## scheelite-type silver perrhenate
DFT-PBE results
mass per unit volume: 6.617 g/cm^3
a-axis lattice constant: 5.575 Å
c: 11.57 Å
Ag-site bond length averaged over the 8 nearest neighbours: 2.657 Å
experimental value: density = 7.05 g/cm³ (298 K), a = 5.36 Å (tetragonal)

## SrHfC₃N₆ (No. 146), applied [0001]–[11̄00] shear of +2.25%
PBE0@PBE results
calculated bandgap: 5.7 eV